## a-ZrO2 with Pt(111) top and bottom electrodes, mean line of the regular Zr atoms 3 to 5.5 Å from the metal in the amorphous ZrO2 in a stack
LAK ΔSCF on r2SCAN geometries results
remark: one small model of the interface; the oxide's binding energies are probably too high
ΔEB(Zr 3d) relative to ZrF4 vapor (solid referred to the Fermi level, vapor to the vacuum level): -9.58 eV

## amorphous ZrO2 between TiN(001) electrodes, Zr atom (bonded to 7 O at 2.00 to 2.48 Å; 3.0 Å into the amorphous ZrO2 from the electrode's outer plane) in a stack
LAK ΔSCF on r2SCAN geometries results
remark: atoms' shifts narrowly missed their lab check; one small model of the interface; the stack has a lower, rebuilt form; a final state screened by an electron from the metal, up to 1 eV under the poorly screened one; the oxide's binding energies are probably too high
ΔEB(Zr 3d) relative to ZrF4 vapor (solid referred to the Fermi level, vapor to the vacuum level): -8.63 eV

## orthorhombic Hf0.5Zr0.5O2 between TiN(111) electrodes, Zr atom (bonded to 5 O at 2.08 to 2.72 Å and 3 Ti at 2.96 to 3.48 Å; 2.7 Å into the orthorhombic Hf0.5Zr0.5O2 from the electrode's outer plane that the polarization points towards) in a stack
r2SCAN ΔSCF results
remark: atoms' shifts narrowly missed their lab check; one small model of the interface; the stack's own moments are left out; a final state screened by an electron from the metal, up to 1 eV under the poorly screened one; the oxide's binding energies are probably too high
ΔEB(Zr 3d) relative to ZrF4 vapor (solid referred to the Fermi level, vapor to the vacuum level): -10.15 eV

## W(001)/o-Hf0.5Zr0.5O2/W(001) capacitor, Zr atom (bonded to 5 O at 2.11 to 2.31 Å and 1 W at 3.58 Å; 2.1 Å into the orthorhombic Hf0.5Zr0.5O2 from the electrode's outer plane that the polarization points away from) in a stack
PBEsol ΔSCF on r2SCAN geometries results
remark: atoms' shifts narrowly missed their lab check; one small model of the interface; a final state screened by an electron from the metal, up to 1 eV under the poorly screened one; the oxide's binding energies are probably too high
ΔEB(Zr 3d) relative to ZrF4 vapor (solid referred to the Fermi level, vapor to the vacuum level): -10.05 eV